Calculated properties

Pb4Cd2S3Se3 [C2/m], (010) surface, 18.5 Å film | r2SCAN | calculated minimum direct band gap: 0.901 eV
MgZnSi2O6 [C2/c], (001) surface, 9.9 Å film | r²SCAN+D3(BJ) | calculated minimum direct band gap: 3.152 eV
LaYP₂(101̄0) surface [#166], thickness t = 10.6 Å | HSE06 | calculated minimum direct band gap: 0.500 eV
Na₄UO₅(001) surface [#87], thickness t = 4.6 Å | HSE06 | calculated minimum direct band gap: 4.081 eV